DFT results

Task: estimate the LAK on r2SCAN geometries result for an O atom (bonded to 1 Ga and 2 Zn; 3.32 Å from the defect) at an O vacancy holding one H (charge +1; as H on metal; the missing O was bonded to 2 In and 2 Zn; nearest metals In at 1.9 Å, In at 2.4 Å, Zn at 2.8 Å, Zn at 2.8 Å and Zn at 3.0 Å) in InGaZnO4 (amorphous, quench rate = 270 K/ps) (remark: such values missed their lab check; a learned potential made the glass).
Answer: ¹⁷O quadrupolar coupling constant C_Q 3.67 MHz